DFT results

We ran optB88-vdW on Al5P2As2Bi (R3m, no. 160) and found that its V/N is 24 Å³/atom.

We ran PBEsol on L12 Pt3Ag (+2% uniaxial deformation along [110], cell otherwise fixed) and found that its electronic density of states near the Fermi level (within about 0.2 eV) is 0.939 states/eV per atom, its average vF is 4.159 10⁵ m/s, its strain energy Es is 6.113 meV atom⁻¹ and its stress along the uniaxial loading direction (positive for tension) is 6.137 GPa.